DFT results

Compound	Space group	System	Functional	Workfunction [eV]
(100)-oriented Zr5BN4 surface	I4/m	terminated by half a plane of ZrN over ZrB	r²SCAN	3.05
(101)-oriented LaRu2Si2 surface	I4/mmm	terminated by half a plane of La over Ru	r²SCAN	3.04
(101)-oriented Np2Se5 surface	P42/nmc	terminated by half a plane of Se over NpSe	r²SCAN	5.15
(100)-oriented La3Rh4Ga2Si2 surface	Immm	terminated by La3Rh4Ga2Si2 over La3Rh4Ga2Si2	r²SCAN	3.60
TiRhIrZn	F-43m	(100) surface, ending in half a plane of RhIr over TiZn	r²SCAN	3.96
(001)-oriented Y3Ir2 surface	I4/mcm	terminated by YIr over 4 Y	r²SCAN	3.03
V2GaC	P63/mmc	(0001) surface, ending in V over C	r²SCAN	4.75
(111)-oriented FePd7 surface	Fm-3m	terminated by 4 Pd over FePd3	r²SCAN	5.06
(111)-oriented NiIrCuGa surface	F-43m	terminated by Ga over Ir	r²SCAN	4.78
(0001)-oriented O1-lithium titanium disulfide surface	-	terminated by half a plane of Li over S	r²SCAN	2.08
NiFe5O8	R-3m	(01-12) surface, ending in half a plane of Fe over NiFeO4	r²SCAN	4.28
(10-11)-oriented La8Ge3Se5 surface	R-3m	terminated by half a plane of La over Ge2Se2	r2SCAN+rVV10	1.71
(100)-oriented TiV3N4 surface	Pm-3m	terminated by V2N2 over TiVN2	r²SCAN	3.27
(001)-oriented Fe2AlB2 surface	Cmmm	terminated by half a plane of AlB2 over 2 Fe	r²SCAN	4.73
ScPd5S	P4/mmm	(101) surface, ending in half a plane of Pd over Pd and Pd	r²SCAN	4.31
AuCu3-type YSn3	Pm-3m	(100) surface, ending in 2 Sn over YSn	r²SCAN	4.40
(100)-oriented Nd3S4 surface	I-43d	terminated by half a plane of Nd over 2 S	r²SCAN	2.64
(0001)-oriented Sr4Rh2CuZn surface	P-6m2	terminated by Sr over RhCu	r2SCAN+rVV10	2.76
(102)-oriented TiMnAl2 surface	P4/mmm	terminated by TiMnAl2 over TiMnAl2	r²SCAN	4.46
(001)-oriented CuHg2BSe4 surface	I-4	terminated by Cu (out of CuHg) over 2 Se	r²SCAN	5.53
(100)-oriented TiPtSi surface	Pnma	terminated by Ti over Pt	r²SCAN	3.12
(10-10)-oriented LaAg3Al2 surface	P6/mmm	terminated by half a plane of Al over LaAg	r²SCAN	3.74
Ni2CuAl	P4/mmm	(001) surface, ending in 2 Ni over CuAl	r²SCAN	4.74
Ca3NbO6	P21/c	(001) surface, ending in half a plane of O over O and CaNb	r²SCAN	5.65
(10-10)-oriented Ta3AlC2 surface	P63/mmc	terminated by C (out of TaC) over Ta (out of TaC) and TaAl	r²SCAN	5.02
RuN2	Pnnm	(010) surface, ending in N over Ru	r²SCAN	4.20
YRh2Si2	I4/mmm	(101) surface, ending in Rh over Si	r²SCAN	4.81
(0001)-oriented Sc4Pt3Zn surface	R-3m	terminated by Pt over Sc	r²SCAN	3.83
(211)-oriented Sc4Ir7Si6 surface	Im-3m	terminated by 2 Sc over Si	r²SCAN	3.65
(100)-oriented Ti3Pd5 surface	P4/mmm	terminated by Ti2Pd2 over TiPd3	r²SCAN	4.22
TiAuIn	F-43m	(110) surface, ending in TiAuIn over TiAuIn	r²SCAN	4.29
(100)-oriented CrW2Te2Se4 surface	Pc	terminated by Se over W, Se and Se	r2SCAN+rVV10	4.79